- gas-phase reaction PbH → Pb + H: PBE0-D3(BJ) (remark: spin-orbit coupling is treated only roughly) Pb-L bond length in the reactant (L = leaving ligand, bound through H) 1.845 angstrom, Σ(Wiberg-Mayer bond orders) to the leaving ligand 0.98, relaxed force constant of the bond that breaks 153 N/m, net Bader charge on the leaving group in the reactant -0.38 e, unrelaxed electronic dissociation energy 237 kJ mol⁻¹